First-principles data

PBE0-D3(BJ) on r2SCAN+rVV10 geometries run on amorphous SiO2 of ordinary density, built by bond switching, one He atom, at one cell's bottleneck, in a ring of 7 Si and 7 O atoms, centred 2.44 Å from the nearest atom of the undisturbed glass, closest contact He to O 2.47 Å (remark: the same calculation in r2SCAN+rVV10 missed its lab check on average over such films; the glass is a bond-switching model) finished: barrier to permeation (highest point of the easiest path through the glass, relative to the free gas) = 0.08 eV, barrier to diffusion (highest point of the easiest path through the glass, relative to the lowest site) = 0.14 eV
r2SCAN on r2SCAN+rVV10 geometries run on organosilicate glass (SiCOH) with two methyl groups to three Si (modelled as Si27C18O45H54), one N2 molecule, at one cell's bottleneck, centred 1.8 Å from the nearest atom of the undisturbed glass, closest contact N to H 2.45 Å (remark: not checked against measurements; the glass is a bond-switching model; the gas only turns or shifts at the saddle; the top is approximate, as no saddle converged) finished: barrier to permeation (highest point of the easiest path through the glass, relative to the free gas) = 0.36 eV, barrier to diffusion (highest point of the easiest path through the glass, relative to the lowest site) = 0.38 eV